First-principles data

When Mg7BaO8 (space group P-6m2) is calculated with PET-OMat-S (machine-learned potential) (remark: doubtful: the cell and its end members may not have kept one structure), the enthalpy of mixing ΔH_mix from the P63/mmc end members BaO and MgO is 242.9 meV/atom.